Computed values

As measured, unstrained LiIO3 (α, P63) has a size of the birefringence of 0.15 (single crystal, approximate, no - ne). According to PBEsol, hexagonal lithium iodate (+3% uniaxial strain along [0001]) (remark: doubtful) has a birefringence (ne − no) of -0.124.